With r2SCAN+rVV10, we obtain for the (10-14) surface of Ta3Sc2CoBa6O18 in R-3m (spin polarisation off) a surface energy of 1.31 J/m².